According to GGA-PBE, Hf3CON in Imm2, #44 has a total magnetic moment per atom of 0.00 μB per atom.
According to r²SCAN+rVV10, Cs3Bi2Cl9 in P-3m1 has a V/N of 33.0 A^3/atom.
According to HSE06 hybrid DFT, LuAgTe2 in R-3m, #166 has a calculated band gap of 1.49 eV.
According to r2SCAN meta-GGA, Al4Ba in I4/mmm, #139 has a r2SCAN resistivity of a square wire of width 8 nm at 300 K of 43.6 μΩ-cm.
According to HSE06 hybrid DFT, Hg2SCN in P-1, #2 has a calculated band gap of 1.15 eV.
According to DFT-LDA, MoBeB4 in P-6m2 has an attenuation length at a wavelength of 30.4 nm from time-dependent DFT of 18.2 nm, an attenuation length at a wavelength of 58.4 nm from time-dependent DFT of 7.9 nm, a TD-DFT reflectivity R at λ = 30.4 nm of 1.09 % and a TD-DFT reflectivity R at λ = 58.4 nm of 31.2 %.
According to r²SCAN+rVV10, GeCl2 in Pnma has a ΔH_f of -0.88 eV per atom.
At the HSE06 hybrid DFT level, Pt3BaSe4 in P4/m, #83 shows a calculated band gap of 1.52 eV.
According to r2SCAN meta-GGA, Sr2GeO4 in Pna21 has a max. k_t² of 1.2 %, a maximum longitudinal piezoelectric coefficient d_33 of 6.9 pC/N, an e_33,max of 0.45 C m⁻², a maximum e31,f of 0.60 C m⁻², a largest g_33 over all crystal orientations of 60.4 mV m/N and a maximum energy harvesting figure of merit e31,f²/ε of 3.3 GPa.
According to r²SCAN+rVV10, averaged at 300 K, CuTlI2 in I-4m2, #119 has an avg. m_h* of 1.31 m_0.
According to Boltzmann equation in PET-MAD, on a structure that the potential relaxed and DFT didn't, aluminium phosphate (AlPO4) in P3121, #152 (temperature: 300) has a κ_C/(κ_P + κ_C) at 300 K (phonon BTE, ML potential) of 19 %, a four-phonon scattering fraction for heat-carrying phonons at 300 K (BTE, MLIP) of 22 % and a Λ at κ_cum/κ_L = 0.5 (MLP-based phonon BTE, 300 K) of 10.9 nm.
At the an optimally tuned hybrid with spin-orbit coupling level, Hf2PbBaS6 in Pmn21, #31 shows a calculated band gap of 1.96 eV.
According to r2SCAN meta-GGA, B2 rhodium aluminide in Pm-3m, #221 has a ρ_calc of 8.17 g/cc, a cohesive energy of 5.68 eV per atom and a density of states at the Fermi energy of 0.22 per eV per atom. Experimentally, it has a density of 8.1 g/cm³ (X-ray).
According to r2SCAN meta-GGA, IrRhLu2 in Fm-3m, #225 has a r2SCAN electron-phonon resistivity at 300 K in the lowest-resistivity direction of 4.35 μΩ-cm, a ratio of the largest to the smallest principal resistivity calculated with r2SCAN of 1, a r2SCAN electron-phonon resistivity at 77 K in the Ziman approximation of 0.84 μΩ-cm, a temperature coefficient of resistivity (TCR) due to electron-phonon scattering at 300 K, calculated with r2SCAN of 0.35 % per K, an electron transport lifetime τ_tr at 300 K (Drude model, r2SCAN) of 68.3 fs and a r2SCAN plasma frequency of 4.06 eV.
According to HSE06 hybrid DFT, CuLa2CsTeS3 in Cmcm, #63 has a calculated lowest direct bandgap of 2.38 eV.
According to r²SCANh, potassium hexahydridoplatinate (K2PtH6) in Fm-3m, #225 has a total magnetic moment per atom of 0.00 μB per atom.
At the r²SCAN+rVV10 level, Zn2KRb2F7 in I4/mmm, #139 shows a V/N of 14.9 A^3/atom.
According to r2SCAN meta-GGA, LaPaN2Se in Amm2 has a V/N of 20.6 A^3/atom.
According to phonons alone in PBEsol, at 300 K, La2GeSe in P4/mmm, #123 has an electron MFP at 300 K of 13.7 nm.
According to r²SCAN, of the electrons alone, at long wavelengths, lutetium oxyhydroxide (LuO(OH)) in P21/m, #11 has an optical index n of 1.893 and a linear birefringence of 0.069.
At the r2SCAN meta-GGA level, Be2PdS3 in P-4m2 shows a total magnetic moment per atom of 0.00 μB per atom.
At the r2SCAN meta-GGA level, AlLiNa2H6 in Fm-3m, #225 shows a ρ_calc of 1.47 g/cc, a formation energy with respect to competing phases of -10 meV/atom and a cohesive energy of 2.44 eV per atom. In experiments on it, the density is 1.405 g/cm³.
According to G0W0 with the Bethe-Salpeter equation (from r²SCAN), scheelite-type BiLiF4 (remark: estimated for the indirect exciton, with the direct one at 6.78 eV) has a calculated E_g^opt (G0W0+BSE) of 6.53 eV.
According to r2SCAN meta-GGA, Ca9P in P-3m1, #164 has a minimum ħω_p over polarizations of 1.27 eV, a solar absorptivity of a planar surface of 42 %, a Q_LSP (−ε′/ε″) at 800 nm of 0.88, a reflectivity R(λ = 800 nm) of 64 %, a visible light transmittance of a film 10 nm thick of 61 % and a reflectance difference between polarizations at 800 nm of 1 points.